## YNi4Cu (F-43m)
PBEsol results
E$_f$: -0.27 eV per atom

## Pt4Sn (I4/m)
LAK results
atomic volume: 16.9 Å3/atom

## Cs2NaIrCl6 (P-3m1)
r2SCAN results
cell length a: 7.262 Å
lattice parameter c: 6.526 Å
ρ: 3.865 g/cm^3
average distance from each atom to its closest neighbor: 2.653 Å

## lithium stannate (Cmmm)
HSE06 results
remark: without LO-TO splitting
highest-frequency Γ mode without LO–TO splitting: 640 cm⁻¹

## TaAlPb$_2$O$_6$ (Fm-3m), at a pressure of 3 GPa
r2SCAN results
calculated energy gap: 3.21 eV

## GaAu$_2$Sr (R-3m)
HSE06 results
E$_f$: -0.56 eV per atom

## NbCrSr$_2$O$_6$ (C2/m), at a pressure of 2 GPa
WC results
remark: not the ground state
net magnetic moment μ: 0.30 μB per atom

## SrBO3 (P1)
SCAN+rVV10 results
atomic volume: 13.4 Å3/atom

## Zn$_4$CdSe$_5$ (R3m), -0.75% biaxial strain parallel to (0001)
HSE06 results
cell length a: 4.055 Å
lattice parameter c: 50.59 Å
ρ: 5.315 g/cm^3
average distance from each atom to its closest neighbor: 2.479 Å
minimum first-shell distance around Cd: 2.592 Å
first-shell Cd bond distance (max.): 2.642 Å

## Ba3SrTaNbO9 (P3m1)
r²SCAN+D3(BJ)-ATM results
average ε$_∞$: 4.185
n$_∞$ (orientational average): 2.046
optical birefringence (extraordinary minus ordinary): -0.063

## Ga2NP (R3m), -1% uniaxial strain along [1-100]
PBEsol results
calculated energy gap: 0.00 eV

## Pd2Te (P63/mmc)
rev-vdW-DF2 results
calculated energy gap: 0.00 eV

## OsV$_2$ (P-3m1)
HSE06 results
atomic volume: 13.2 Å3/atom

## ZnCdTe$_2$ (Pmc2$_1$), shear strain of +1.5% between the [100] and [001] directions
mBJ results
calculated energy gap: 1.99 eV

## WTaMoRu (P4mm), on the lattice of TiTaMoRu
PBEsol results
intrinsic resistivity at 300 K: 48.4 μΩ·cm

## GaNb$_5$ (P2/m), ε_[100] = -0.75%, uniaxial
MACE-MPA-0 (machine-learned potential) results
lowest zone-center optical phonon frequency (negative if imaginary): 92.42 cm⁻¹